DD-PBE0 gives PbCd$_2$STe$_2$ (Imm2) ((001)-plane biaxial strain: +1.5%) a computed lowest direct bandgap of 1.829 eV.